First-principles data

DFT-r2SCAN gives a (010) slab of Sr2Ni9Sb (Cmmm) a surface energy per unit area of 1.19 J/m².
DFT-r2SCAN predicts that the (110) surface of Mg2Pd5Te (Pbam) has a surface energy per unit area of 0.97 J/m².
DFT-r2SCAN gives the (10-10) surface of CaZn7O8 (P3m1) a surface energy per unit area of 0.94 J/m².
DFT-r2SCAN predicts that the (100) surface of Y2CuO4 (Cmce) has a surface energy per unit area of 1.38 J/m².
DFT-r2SCAN predicts that a (10-11) slab of U2GaAl3 (R-3m) has a surface energy per unit area of 1.35 J/m².
r2SCAN+rVV10 gives a (102) slab of defect chalcopyrite ZnIn2Te4 a surface energy per unit area of 0.51 J/m².
r2SCAN+rVV10 gives a (001) slab of Sn3Te (P4/mmm) a surface energy per unit area of 0.46 J/m².
DFT-PBEsol predicts that a (041) slab of YSc2Mg2 (Cmcm) has a surface energy per unit area of 1.10 J/m².